Computed values

According to PBEsol+SOC, Fe3Ge [Pm-3m] (+2% uniaxial strain along [001], other dimensions held) has a net magnetic moment μ of 1.6 μB per atom. Experimentally, unstrained Fe3Ge (cubic, Pm-3m) has a saturation moment per atom of 1.65 μB.
At the r2SCAN+D3(BJ) level, Hf2Zr2Se7Te [Cm] (+2% uniaxial strain along [001]) shows a volume per atom of 26 Å³ per atom.
At the LDA (VWN) level, CaNiO2 [P4/mmm] (remark: doubtful) shows a net magnetic moment μ of 0.1 μB per atom.
According to r2SCAN+D3(BJ), Pd3TaTeSe7 [Pm] has a volume per atom of 22 Å³ per atom.